First-principles data

| compound | space group | case | theory | energy per atom referenced to the C2/c atomic arrangement [meV atom⁻¹] |
|---|---|---|---|---|
| NaSbTe$_{2}$ | Amm2 | P1 order with 50% unlike pairs | GGA-PBEsol | -10.95 |